Calculated properties

| formula | space group | theory | E_g (r2SCAN, no SOC) [eV] |
|---|---|---|---|
| RbInI4 | R3c | r2SCAN meta-GGA | 2.93 |